Formula & System & Method & C-As internuclear distance across the new bond in the optimized product structure [Å] & Cl-Ga internuclear distance across the new bond in the optimized product structure [Å] \\
\hline
GaAs(110) clean surface & reaction CCl4(g) → CCl3* + Cl* (dissociative adsorption; CCl3 goes to the As atom and Cl to the Ga atom) at two top atoms that face each other across a trough (bare Ga and bare As), A = 1.35 nm² per surface cell & r²SCAN+rVV10 & 2.04 & 2.21 \\